First-principles data

1. Sc3SnO [C2/m], bismuth on the tin site (Bi_Sn), 1/6 substitution: PBEsol density of states within about 0.4 eV of the Fermi level 0.857 states/eV per atom